Relaxed structures from a DFT study of interstitial Mg at the 90° Shockley partial in Si (Fd-3m)

They can include metastable forms and reference structures, such as a clean host or a free molecule. Learned potentials proposed many of the starting structures, and made any amorphous part.

The defect in the dipole's cell (MgSi576, charge -2), relaxed in r2SCAN:
577
Lattice="18.8433 -18.9121 -0.0004 21.0148 18.9121 -0.0003 0 0 15.3992" pbc="T T T"
Si 16.464 -12.987 0.034
Si 23.086 -12.989 0.042
Si 18.677 -12.2 0.032
Si 25.257 -12.152 0.038
Si 11.93 -9.847 0.027
Si 7.477 -6.658 0.049
Si 9.704 -5.791 0.044
Si 30.775 3.408 0.031
Si 30.724 5.819 0.041
Si 32.958 6.669 0.035
Si 26.259 9.055 0.003
Si 21.789 9.852 -0.001
Si 28.494 9.856 0.03
Si 15.162 12.18 0.031
Si 21.755 12.212 0.034
Si 17.341 13.002 0.033
Si 23.972 12.997 0.044
Si 21.017 -16.151 0.09
Si 16.587 -15.346 0.065
Si 9.698 -3.375 0.066
Si 31.775 -2.849 0.101
Si 5.072 -2.749 0.102
Si 37.991 -0.39 0.145
Si 35.401 2.755 0.053
Si 8.654 2.9 0.128
Si 4.348 3.57 0.096
Si 17.247 15.353 0.073
Si 23.875 15.357 0.083
Si 19.426 16.16 0.081
Si 2.493 0.403 0.175
Si 35.751 0.405 0.171
Si 4.748 -0.392 0.25
Si 31.329 -0.55 0.363
Si 9.097 0.62 0.529
Si 11.364 0.626 1.429
Si 28.851 -0.733 1.58
Si 15.739 -0.403 1.697
Si 24.597 0.407 1.741
Si 26.373 -3.601 1.835
Si 13.143 -3.48 1.825
Si 19.872 -3.545 1.838
Si 28.609 -3.007 1.837
Si 15.436 -2.746 1.824
Si 22.1 -2.734 1.835
Si 22.357 -0.385 1.782
Si 17.992 0.394 1.766
Si 18.291 2.741 1.825
Si 24.947 2.743 1.847
Si 11.784 2.91 1.786
Si 14 3.594 1.807
Si 20.523 3.551 1.841
Si 14.059 5.934 1.847
Si 15.293 -9.833 1.925
Si 21.934 -9.847 1.92
Si 28.517 -9.789 1.872
Si 17.52 -9.053 1.916
Si 24.129 -9.041 1.913
Si 30.73 -6.777 1.872
Si 17.544 -6.694 1.878
Si 24.133 -6.7 1.879
Si 13.077 -5.859 1.878
Si 19.77 -5.901 1.873
Si 26.336 -5.935 1.862
Si 27.239 3.489 1.851
Si 20.636 5.909 1.874
Si 27.336 5.863 1.893
Si 16.264 6.706 1.87
Si 22.867 6.703 1.885
Si 9.689 6.805 1.865
Si 16.281 9.051 1.907
Si 22.902 9.064 1.92
Si 11.903 9.818 1.872
Si 25.134 9.847 1.931
Si 18.479 9.855 1.917
Si 17.707 -16.145 2.006
Si 19.901 -15.351 2.008
Si 13.109 -12.991 1.968
Si 19.787 -12.996 1.965
Si 15.333 -12.2 1.956
Si 21.983 -12.2 1.961
Si 10.811 -9.028 1.954
Si 10.825 -6.626 1.957
Si 32.906 -5.957 1.959
Si 6.322 -5.887 1.979
Si 32.842 -3.621 2.016
Si 6.25 -3.515 2.015
Si 34.989 -2.761 2.003
Si 8.47 -2.649 2.027
Mg 29.891 1.474 1.952
Si 32.105 2.739 2.026
Si 5.446 2.77 2.032
Si 34.307 3.562 1.99
Si 7.574 3.664 2.04
Si 7.51 5.997 1.97
Si 29.59 6.631 1.956
Si 29.61 9.033 1.955
Si 18.439 12.21 1.955
Si 25.11 12.218 1.964
Si 20.639 13.003 1.964
Si 20.537 15.359 2.003
Si 22.736 16.151 2.014
Si 1.425 -0.4 2.094
Si 34.682 -0.406 2.101
Si 39.035 0.408 2.08
Si 5.814 0.422 2.201
Si 32.417 0.311 2.264
Si 8.093 -0.31 2.388
Si 12.379 -0.308 3.424
Si 27.813 0.255 3.542
Si 14.669 0.403 3.597
Si 12.023 -2.649 3.741
Si 19.056 -0.405 3.702
Si 25.569 -0.407 3.687
Si 21.294 0.412 3.714
Si 15.007 2.746 3.724
Si 10.782 3.76 3.736
Si 18.627 -9.846 3.847
Si 25.218 -9.822 3.843
Si 14.161 -9.051 3.846
Si 20.839 -9.053 3.841
Si 27.415 -9.045 3.801
Si 14.188 -6.673 3.808
Si 20.856 -6.697 3.805
Si 27.406 -6.725 3.79
Si 29.632 -6.062 3.795
Si 16.436 -5.907 3.798
Si 23.065 -5.894 3.8
Si 29.641 -3.76 3.79
Si 16.535 -3.547 3.756
Si 23.151 -3.542 3.767
Si 18.786 -2.753 3.76
Si 25.364 -2.755 3.758
Si 28.305 2.646 3.808
Si 21.602 2.757 3.766
Si 17.228 3.539 3.752
Si 23.855 3.554 3.775
Si 17.33 5.896 3.79
Si 23.97 5.912 3.807
Si 10.784 6.066 3.777
Si 13.004 6.742 3.777
Si 19.544 6.7 3.803
Si 26.22 6.677 3.819
Si 13.001 9.063 3.798
Si 19.574 9.059 3.837
Si 15.197 9.845 3.835
Si 21.789 9.852 3.849
Si 21.015 -16.153 3.942
Si 16.575 -15.35 3.929
Si 16.458 -12.991 3.89
Si 23.084 -12.991 3.893
Si 18.671 -12.204 3.885
Si 25.256 -12.155 3.889
Si 11.926 -9.853 3.876
Si 7.478 -6.659 3.898
Si 9.704 -5.791 3.894
Si 9.699 -3.375 3.915
Si 31.745 -2.825 3.934
Si 30.733 3.391 3.925
Si 4.347 3.568 3.946
Si 30.713 5.805 3.889
Si 32.949 6.661 3.891
Si 26.259 9.056 3.853
Si 28.495 9.856 3.881
Si 15.158 12.182 3.877
Si 21.755 12.211 3.884
Si 17.337 13.006 3.883
Si 23.972 12.997 3.894
Si 17.239 15.359 3.928
Si 23.875 15.357 3.933
Si 19.419 16.161 3.933
Si 5.072 -2.749 3.952
Si 37.954 -0.393 4.005
Si 2.492 0.402 4.027
Si 35.691 0.392 4.046
Si 35.386 2.751 3.953
Si 8.655 2.9 3.977
Si 4.748 -0.392 4.101
Si 31.237 -0.529 4.228
Si 9.099 0.621 4.379
Si 28.992 -0.589 5.341
Si 11.366 0.627 5.278
Si 15.738 -0.402 5.55
Si 17.989 0.394 5.62
Si 24.561 0.412 5.629
Si 11.785 2.91 5.635
Si 28.517 -9.793 5.722
Si 30.73 -6.789 5.726
Si 17.539 -6.699 5.729
Si 24.141 -6.692 5.728
Si 13.076 -5.859 5.728
Si 19.766 -5.905 5.726
Si 26.347 -5.921 5.711
Si 26.4 -3.583 5.682
Si 13.143 -3.481 5.675
Si 19.866 -3.549 5.692
Si 28.611 -2.881 5.665
Si 15.436 -2.746 5.675
Si 22.092 -2.738 5.69
Si 22.332 -0.388 5.652
Si 18.289 2.741 5.676
Si 24.932 2.745 5.702
Si 27.224 3.492 5.744
Si 14 3.594 5.657
Si 20.52 3.552 5.693
Si 14.059 5.934 5.697
Si 20.635 5.909 5.725
Si 27.333 5.869 5.741
Si 16.264 6.706 5.719
Si 22.866 6.703 5.737
Si 9.689 6.802 5.715
Si 11.903 9.808 5.724
Si 13.086 -13.023 5.821
Si 19.787 -12.995 5.816
Si 15.313 -12.214 5.808
Si 21.984 -12.198 5.812
Si 15.284 -9.845 5.775
Si 21.937 -9.844 5.771
Si 17.512 -9.061 5.767
Si 10.81 -9.03 5.803
Si 24.132 -9.035 5.764
Si 10.824 -6.627 5.806
Si 32.9 -5.952 5.8
Si 6.322 -5.889 5.828
Si 34.175 3.519 5.847
Si 7.51 5.995 5.82
Si 29.59 6.626 5.811
Si 29.608 9.028 5.805
Si 16.28 9.052 5.755
Si 22.902 9.065 5.77
Si 25.133 9.847 5.781
Si 18.479 9.856 5.766
Si 18.438 12.211 5.803
Si 25.111 12.217 5.813
Si 20.638 13.003 5.813
Si 17.707 -16.145 5.862
Si 19.902 -15.35 5.86
Si 32.83 -3.611 5.851
Si 6.251 -3.516 5.864
Si 34.975 -2.753 5.857
Si 8.471 -2.65 5.876
Si 1.419 -0.401 5.942
Si 39.024 0.407 5.927
Si 31.956 2.644 5.87
Si 5.447 2.769 5.881
Si 7.575 3.664 5.89
Si 20.535 15.359 5.852
Si 22.734 16.15 5.864
Si 34.594 -0.407 5.984
Si 5.818 0.422 6.048
Si 32.291 0.295 6.135
Si 8.096 -0.311 6.236
Si 12.376 -0.308 7.275
Si 27.977 0.308 7.326
Si 14.666 0.403 7.449
Si 25.692 -0.389 7.496
Si 27.41 -6.723 7.637
Si 29.629 -6.043 7.634
Si 16.434 -5.907 7.649
Si 23.075 -5.884 7.649
Si 29.629 -3.737 7.603
Si 16.533 -3.547 7.608
Si 23.169 -3.529 7.615
Si 18.785 -2.753 7.613
Si 12.022 -2.65 7.591
Si 25.388 -2.735 7.598
Si 19.049 -0.403 7.561
Si 21.286 0.414 7.58
Si 28.382 2.641 7.625
Si 15.005 2.746 7.575
Si 21.598 2.76 7.619
Si 17.226 3.539 7.603
Si 23.851 3.555 7.633
Si 10.782 3.759 7.586
Si 17.33 5.896 7.64
Si 10.784 6.066 7.628
Si 13.004 6.741 7.628
Si 16.454 -12.993 7.737
Si 23.086 -12.99 7.742
Si 18.669 -12.204 7.733
Si 25.257 -12.153 7.738
Si 11.923 -9.856 7.727
Si 18.628 -9.845 7.696
Si 25.219 -9.82 7.693
Si 14.158 -9.054 7.696
Si 20.841 -9.049 7.691
Si 27.416 -9.043 7.65
Si 7.477 -6.66 7.748
Si 14.186 -6.675 7.658
Si 20.864 -6.691 7.654
Si 9.704 -5.792 7.743
Si 30.713 5.787 7.742
Si 23.969 5.913 7.66
Si 19.544 6.7 7.653
Si 26.222 6.677 7.673
Si 32.941 6.659 7.741
Si 13.002 9.062 7.651
Si 19.573 9.059 7.686
Si 26.257 9.055 7.703
Si 15.196 9.848 7.681
Si 21.789 9.851 7.698
Si 28.494 9.853 7.73
Si 15.157 12.186 7.72
Si 21.756 12.211 7.732
Si 17.336 13.007 7.731
Si 23.972 12.996 7.743
Si 21.019 -16.152 7.791
Si 16.556 -15.352 7.773
Si 9.698 -3.376 7.765
Si 31.759 -2.871 7.805
Si 5.073 -2.75 7.8
Si 35.357 2.754 7.783
Si 8.656 2.899 7.827
Si 30.716 3.372 7.757
Si 4.35 3.57 7.795
Si 17.235 15.359 7.775
Si 23.876 15.356 7.781
Si 19.416 16.162 7.781
Si 4.752 -0.393 7.947
Si 37.943 -0.392 7.851
Si 2.498 0.403 7.869
Si 35.678 0.396 7.891
Si 31.298 -0.591 8.169
Si 9.099 0.62 8.228
Si 11.364 0.627 9.129
Si 29.046 -0.6 9.171
Si 15.732 -0.402 9.402
Si 24.643 0.408 9.448
Si 26.413 -3.572 9.526
Si 13.141 -3.481 9.525
Si 19.877 -3.543 9.54
Si 28.632 -2.886 9.508
Si 15.434 -2.746 9.526
Si 22.108 -2.732 9.538
Si 22.385 -0.384 9.488
Si 17.982 0.396 9.475
Si 18.287 2.742 9.528
Si 24.964 2.749 9.545
Si 11.784 2.91 9.486
Si 13.999 3.594 9.508
Si 20.519 3.554 9.546
Si 14.059 5.933 9.548
Si 15.286 -9.843 9.624
Si 21.941 -9.841 9.62
Si 28.517 -9.79 9.572
Si 17.515 -9.058 9.616
Si 24.136 -9.03 9.613
Si 30.727 -6.774 9.57
Si 17.544 -6.696 9.578
Si 24.149 -6.685 9.577
Si 13.075 -5.86 9.578
Si 19.772 -5.901 9.575
Si 26.355 -5.912 9.558
Si 27.262 3.481 9.552
Si 20.635 5.911 9.576
Si 27.338 5.858 9.591
Si 16.263 6.708 9.567
Si 22.866 6.704 9.588
Si 9.69 6.804 9.565
Si 16.28 9.055 9.602
Si 22.902 9.065 9.621
Si 11.901 9.819 9.572
Si 25.134 9.845 9.633
Si 18.479 9.856 9.614
Si 17.705 -16.143 9.702
Si 19.901 -15.348 9.704
Si 13.089 -13.021 9.668
Si 19.789 -12.993 9.663
Si 15.315 -12.213 9.657
Si 21.985 -12.195 9.66
Si 10.809 -9.029 9.653
Si 10.823 -6.627 9.657
Si 32.909 -5.97 9.656
Si 6.322 -5.888 9.678
Si 32.848 -3.639 9.716
Si 6.25 -3.516 9.713
Si 34.984 -2.756 9.711
Si 8.47 -2.65 9.725
Si 31.958 2.652 9.711
Si 5.45 2.77 9.73
Si 34.179 3.52 9.696
Si 7.576 3.665 9.739
Si 7.511 5.997 9.669
Si 29.593 6.625 9.657
Si 29.609 9.028 9.656
Si 18.439 12.21 9.65
Si 25.111 12.216 9.664
Si 20.639 13.003 9.661
Si 20.536 15.358 9.698
Si 22.735 16.15 9.71
Si 1.427 -0.4 9.781
Si 34.63 -0.406 9.848
Si 39.039 0.411 9.761
Si 5.818 0.422 9.897
Si 32.343 0.312 10.031
Si 8.095 -0.311 10.086
Si 12.373 -0.307 11.126
Si 28.049 0.298 11.202
Si 25.741 -0.389 11.344
Si 14.662 0.404 11.3
Si 25.404 -2.73 11.447
Si 12.021 -2.65 11.442
Si 19.064 -0.402 11.401
Si 21.31 0.412 11.413
Si 15.004 2.746 11.426
Si 10.781 3.759 11.437
Si 18.632 -9.841 11.545
Si 25.222 -9.816 11.542
Si 14.161 -9.052 11.545
Si 20.845 -9.045 11.539
Si 27.418 -9.037 11.5
Si 14.188 -6.673 11.508
Si 20.869 -6.687 11.504
Si 27.414 -6.715 11.487
Si 29.633 -6.032 11.486
Si 16.437 -5.906 11.498
Si 23.082 -5.879 11.498
Si 29.639 -3.723 11.459
Si 16.536 -3.545 11.456
Si 23.181 -3.523 11.465
Si 18.79 -2.751 11.46
Si 28.403 2.643 11.458
Si 21.608 2.759 11.466
Si 17.224 3.542 11.454
Si 23.867 3.551 11.473
Si 17.328 5.899 11.49
Si 23.974 5.911 11.509
Si 10.784 6.066 11.477
Si 13.003 6.743 11.477
Si 19.543 6.702 11.503
Si 26.227 6.672 11.521
Si 13.001 9.065 11.497
Si 19.573 9.06 11.537
Si 15.199 9.842 11.534
Si 21.788 9.852 11.548
Si 21.02 -16.151 11.635
Si 16.568 -15.347 11.619
Si 16.461 -12.989 11.585
Si 23.087 -12.988 11.591
Si 18.674 -12.2 11.582
Si 25.259 -12.151 11.587
Si 11.926 -9.853 11.576
Si 7.477 -6.659 11.598
Si 9.703 -5.791 11.594
Si 9.697 -3.375 11.616
Si 5.072 -2.75 11.65
Si 35.375 2.758 11.624
Si 30.733 3.378 11.607
Si 4.351 3.571 11.643
Si 30.721 5.791 11.59
Si 32.948 6.663 11.589
Si 26.259 9.052 11.555
Si 28.495 9.855 11.58
Si 15.163 12.176 11.577
Si 21.755 12.212 11.582
Si 17.341 13.002 11.581
Si 23.972 12.997 11.593
Si 17.245 15.353 11.625
Si 23.876 15.357 11.63
Si 19.424 16.16 11.629
Si 31.777 -2.872 11.658
Si 37.984 -0.39 11.689
Si 2.497 0.404 11.716
Si 35.742 0.409 11.725
Si 8.655 2.9 11.677
Si 4.751 -0.392 11.795
Si 31.356 -0.588 12.038
Si 9.096 0.621 12.08
Si 11.361 0.627 12.98
Si 29.101 -0.583 13.085
Si 15.738 -0.402 13.248
Si 22.387 -0.386 13.33
Si 17.99 0.396 13.315
Si 24.645 0.402 13.285
Si 11.783 2.91 13.336
Si 28.518 -9.79 13.421
Si 30.731 -6.777 13.418
Si 17.544 -6.695 13.427
Si 24.152 -6.681 13.428
Si 13.077 -5.858 13.428
Si 19.773 -5.9 13.423
Si 26.359 -5.906 13.409
Si 26.422 -3.564 13.38
Si 13.142 -3.479 13.374
Si 19.878 -3.543 13.389
Si 28.64 -2.869 13.367
Si 15.436 -2.745 13.374
Si 22.108 -2.733 13.385
Si 18.29 2.743 13.374
Si 24.963 2.742 13.395
Si 27.262 3.481 13.373
Si 13.998 3.595 13.358
Si 20.523 3.553 13.391
Si 14.057 5.936 13.397
Si 20.636 5.91 13.424
Si 27.345 5.861 13.445
Si 16.263 6.707 13.42
Si 22.867 6.703 13.436
Si 9.689 6.805 13.414
Si 11.902 9.817 13.421
Si 17.717 -16.142 13.546
Si 13.099 -13.016 13.514
Si 19.793 -12.991 13.512
Si 15.323 -12.209 13.505
Si 21.988 -12.193 13.509
Si 15.289 -9.84 13.474
Si 21.943 -9.838 13.469
Si 17.518 -9.056 13.465
Si 10.812 -9.027 13.503
Si 24.138 -9.027 13.462
Si 10.825 -6.625 13.507
Si 32.912 -5.969 13.508
Si 6.321 -5.888 13.528
Si 31.993 2.642 13.544
Si 34.199 3.528 13.537
Si 7.511 5.997 13.519
Si 29.598 6.632 13.5
Si 29.61 9.032 13.505
Si 16.281 9.053 13.457
Si 22.902 9.065 13.47
Si 25.133 9.846 13.482
Si 18.479 9.855 13.466
Si 18.441 12.208 13.502
Si 25.11 12.217 13.514
Si 20.64 13.003 13.512
Si 20.54 15.358 13.549
Si 19.909 -15.346 13.552
Si 32.854 -3.638 13.571
Si 6.249 -3.515 13.564
Si 34.994 -2.759 13.556
Si 8.469 -2.65 13.576
Si 1.434 -0.399 13.634
Si 39.05 0.412 13.614
Si 5.446 2.77 13.58
Si 7.574 3.664 13.589
Si 22.738 16.151 13.561
Si 34.698 -0.403 13.661
Si 5.813 0.422 13.748
Si 8.092 -0.311 13.937
Si 32.448 0.319 13.858
Si 12.377 -0.308 14.974
Si 27.992 0.281 15.059
Si 14.667 0.403 15.147
Si 19.062 -0.403 15.246
Si 25.695 -0.386 15.207
Si 27.418 -9.039 15.349
Si 27.412 -6.717 15.337
Si 29.635 -6.042 15.335
Si 16.437 -5.904 15.347
Si 23.077 -5.883 15.347
Si 29.651 -3.735 15.301
Si 16.537 -3.545 15.305
Si 23.174 -3.527 15.315
Si 18.789 -2.752 15.307
Si 25.393 -2.732 15.297
Si 12.022 -2.65 15.291
Si 21.304 0.412 15.254
Si 15.006 2.746 15.274
Si 28.374 2.659 15.31
Si 21.607 2.758 15.313
Si 17.227 3.539 15.302
Si 23.864 3.552 15.321
Si 10.78 3.76 15.286
Si 17.33 5.897 15.34
Si 10.783 6.067 15.327
Si 13.003 6.744 15.327
Si 13.001 9.066 15.347
Si 18.632 -9.841 15.395
Si 25.22 -9.818 15.392
Si 14.164 -9.048 15.394
Si 20.844 -9.047 15.389
Si 14.19 -6.671 15.357
Si 20.865 -6.689 15.353
Si 23.973 5.911 15.357
Si 19.544 6.701 15.353
Si 26.224 6.674 15.369
Si 19.574 9.059 15.387
Si 15.198 9.844 15.387
